Computed values

- LuNbN2 [P63/mmc]: optB88-vdW (remark: doubtful: the gap is so narrow that the bands may be crossed or inverted) calculated E_gap 0.11 eV